DFT results

| crystal | symmetry | case | functional | remark | result |
|---|---|---|---|---|---|
| Sr4SeSTe2 | Pmm2 | - | PBEsol | - | average volume per atom 32.1 Å3/atom |
| Zr3Ti3CN2 | P-31m | 2 + 2 superlattice | HISS | - | calculated electronic band gap 0.00 eV |
| Ca2In2S5 | - | 2D sheet | r2SCAN+rVV10 | - | ionization energy 5.90 eV |
| Cu2AlGaS4 | I-4 | 1 + 1 superlattice | PBEsol | - | threshold energy for strong absorption (10 per micrometer) 2.338 eV; reflectivity R(λ = 589 nm) 28.58 %; real part of the complex refractive index at 589 nm 3.287; optical constant k at λ = 589 nm 0.173; real part of the complex refractive index at 193 nm 2.426; optical constant k at λ = 193 nm 1.852 |
| V4Cr | R-3m | - | r2SCAN | - | average volume per atom 12.8 Å3/atom |
| Sr2Ni2Cu2SiGe | P3m1 | 2 + 2 superlattice | AM05 | doubtful: differences from other cells or methods may come from unequal k-meshes, smearings or other settings | D(E) averaged from about 0.4 eV below to about 0.4 eV above EF 0.488 states/eV per atom |
| ordered Hf0.5Ti0.5Nb2 | C2/m | 2 + 2 superlattice | HSE06 | doubtful: this method may have relaxed the cell to another structure than the given one | formation enthalpy 0.08 eV atom⁻¹ |
| Ti4MnCr | Cmmm | 1 + 1 superlattice | r2SCAN | - | average volume per atom 14.8 Å3/atom |
| L10 CoNi | - | 1 + 1 superlattice | MACE-MPA-0 (machine-learned potential) | - | average volume per atom 11.0 Å3/atom |
| Co2PtNi3 | Amm2 | - | TM | doubtful: it includes the strain energy of another functional's geometry | formation enthalpy 0.00 eV atom⁻¹ |
| half-Heusler YbPdSb | - | - | HISS | - | calculated electronic band gap 0.00 eV |
| Zn4TeSSe2 | I-4 | 1 + 1 superlattice | MS0 | - | me* 0.13 m_0 |